Computed values

HSE06 ΔSCF on r²SCAN+rVV10 geometries predicts that an O atom (in C9H22O4V; bonded to H and V; accepting 2 H bonds from O, donating an H bond to O) of the adsorbed product of the step O-H* + VO(OiPr)3 → O-V(OH)(OiPr)3* on SiO2(101) (α-cristobalite, single SiOH: 4.9 nm⁻²) (adsorption density 0.61 nm⁻²) (remark: not checked against measurements; the product may have lower forms) has a core-level O 1s binding-energy shift (relative to O bonded to V in gaseous VO(OiPr)3) of 0.61 eV.
PBEsol ΔSCF on r²SCAN geometries gives a Cl dopant on an O site adjacent to a Sr dopant on a Zr site in monoclinic ZrO2 (charge +3, on the O site with 3 Zr at 2.05 to 2.16 Å, atom: O with 1 Cl at 1.71 Å, 2 Zr at 2.17 to 2.39 Å and 1 Sr at 2.36 Å, 1.7 Å from the defect) (remark: such values missed their lab check; less sure, as charge may have moved towards the hole) an O 1s XPS chemical shift vs. the equivalent site in the defect-free crystal of 2.22 eV and an O 1s core-level binding energy shift relative to the average over O sites in the perfect crystal of 2.00 eV.
r²SCAN ΔSCF gives an O atom (of a hydroxyl; neighbours In at 2.21 Å (which has 5 O), In at 2.24 Å (6 O), In at 2.25 Å (6 O); H at 0.970 Å; 0.97 Å from the defect) at an O vacancy holding two H (charge +2; as one H on metal and a hydroxyl; the missing O was bonded to 3 In and 1 Ga; nearest metals In at 2.1 Å, Ga at 2.2 Å, In at 2.2 Å, In at 2.5 Å and In at 3.4 Å) in amorphous ternary oxide containing indium and gallium in a mole ratio of 3 to 1 (remark: a learned potential made the glass; without the cell's charged background, about 0.2 eV higher per unit of positive charge) an oxygen 1s core-level binding energy minus its mean value in the film without defects of 2.21 eV.
PBEsol ΔSCF on r²SCAN+rVV10 geometries predicts that a surface O atom (bonded to 3 La, and to B of the adsorbate; 0.8 Å below the adsorbate-free surface's top heavy atom) beside reacted B2H6 (rearranged) on hexagonal La2O3(0001) hydroxylated to 10.0 OH groups/nm² (adsorption density 0.83 nm⁻²) (remark: its lab check passed, but had no case like this; one of several forms of this termination; the surface is metastable, as it has a lower form; the substrate's O line converged slowly; other products may be lower; a little less sure, as it converged slowly) has a ΔEB(O 1s) relative to the substrate line of 1.62 eV.
PBEsol ΔSCF on HSE06 geometries gives an O atom (bonded to 1 Al at 1.78 Å, 1 Ga at 1.87 Å and 1 In at 2.35 Å; bonded to the added Al; 3.9 Å into the amorphous InGa3Zn2O8 from the interface) at Al on Ga's site (charge 0; 2.1 Å into the amorphous InGa3Zn2O8 from the interface) in a stack of amorphous Al2O3 on amorphous InGa3Zn2O8 (remark: atoms' shifts narrowly missed their lab check; one small model of the interface) an O 1s binding energy shift relative to the average inside the defect-free amorphous InGa3Zn2O8 of -0.18 eV, an O 1s core-level shift in the initial-state approximation, relative to the average for atoms inside the amorphous InGa3Zn2O8 in the absence of the defect of -0.37 eV and a screening contribution to the O 1s binding-energy shift with respect to the average inside the a-InGa3Zn2O8 without the defect of 0.19 eV.
PBEsol ΔSCF on r²SCAN+rVV10 geometries predicts that an O atom (bonded to O, and to Ge of the surface; one of 2 alike) of intact adsorbed O2 on clean Ge(100)-p(2×2) surface with asymmetric dimers (adsorption density 0.78 nm⁻²) (remark: not checked against measurements; at best metastable, as a reacted form is lower; less sure, as electrons probably drifted into a level that the hole pulls down) has a XPS chemical shift of O 1s vs. O bonded to 2 H in H2O(g) of -4.01 eV.
r²SCAN ΔSCF on HSE06 geometries gives an O atom (bonded to 1 Zn at 1.96 Å and 2 In at 2.09 to 2.11 Å; 1.5 Å from the defect's centre; 2.3 Å into the amorphous InGaZnO4 from the interface) at a Ga vacancy with added H (charge -2; 3.0 Å into the amorphous InGaZnO4 from the interface) in a stack of amorphous SiO2 on amorphous InGaZnO4 (remark: atoms' shifts narrowly missed their lab check; one small model of the interface; includes a wider rearrangement of the stack) a ΔBE (O 1s, same atom, with defect minus without) of -0.35 eV.
LAK ΔSCF on r²SCAN geometries gives an O atom (neighbours Zn at 1.88 Å (which has 4 O), Zn at 1.99 Å (5 O), Zn at 2.03 Å (5 O), Zn at 2.13 Å (5 O)) in amorphous In-Zn oxide (In:Zn = 1:5) (defect-free, quenched sample 4) (remark: not checked against measurements; a learned potential made the glass) an oxygen 1s core-level binding energy minus its mean value in the film without defects of -0.53 eV.
RPBE ΔSCF on r²SCAN+rVV10 geometries predicts that an O atom (bonded to C and Ti, and to Si of the surface; one of 2 alike) of intact adsorbed Ti(OiPr)4 on clean (010) face of orthorhombic NiSi (Pnma, shortest axis b) (adsorption density 0.44 nm⁻²) (remark: not checked against measurements; the thin slab distorts; the surface is metastable, as it has a lower form; partly dissociated, with a bond stretched by over 18%) has a core-level O 1s binding-energy shift (relative to O bonded to C and Ti in gaseous Ti(OiPr)4, after adding the adsorbate-free surface's work function) of 0.53 eV.
PBEsol ΔSCF on r²SCAN+rVV10 geometries predicts that an O atom (bonded to Mo, and to Si of the surface; O-Mo 1.83 Å, O-surface Si 1.74 Å) of intact adsorbed MoO2Cl2 on clean Si(100)-p(2×2) surface with asymmetric dimers (adsorption density 0.85 nm⁻²) (remark: not checked against measurements; at best metastable, as a reacted form is lower; less sure, as electrons probably drifted into a level that the hole pulls down) has an O 1s XPS chemical shift referenced to the O atom bonded to Mo in the free MoO2Cl2 molecule of -2.07 eV.
HSE06 ΔSCF predicts that an O atom (bonded to 2 Si at 1.69 to 1.70 Å, 1 Hf at 2.52 Å and 1 Zr at 2.79 Å; 2.8 Å from the defect's centre; 0.4 Å into the amorphous SiO2 from the interface) at an O vacancy with added Cl (charge +1; 0.1 Å into the amorphous SiO2 from the interface) in a stack of amorphous SiO2 with an orthorhombic Hf0.5Zr0.5O2(100) overlayer (remark: atoms' shifts narrowly missed their lab check; one small model of the interface; the alloy is an ordered stand-in) has a ΔBE (O 1s, same atom, with defect minus without) of -0.15 eV.
PBEsol ΔSCF on HSE06 geometries predicts that an O atom (bonded to 4 Hf at 2.07 to 2.78 Å; 4.7 Å from the defect's centre; 4.0 Å into the amorphous HfO2 from the interface) at an O vacancy (charge +2; 0.4 Å into the amorphous HfO2 from the interface) in a stack of amorphous HfO2 on amorphous In3GaZn2O8 (remark: atoms' shifts narrowly missed their lab check; one small model of the interface; includes a wider rearrangement of the stack; atoms move off their sites) has a ΔBE (O 1s, same atom, with defect minus without) of 0.61 eV, an initial-state contribution to the O 1s core-level shift relative to the same atom without the defect of 0.67 eV and an O 1s chemical shift due to final-state effects, relative to the same atom in the defect-free system of -0.06 eV.